With r2SCAN+rVV10, we obtain for monolayer CuInP2Se6 in the CuInP2S6 structure (εxx = εyy = -1%, uniform P → −P switching in a fixed cell) (remark: not checked against measurements) a barrier to ferroelectric switching of 83.31 meV per 10-atom cell.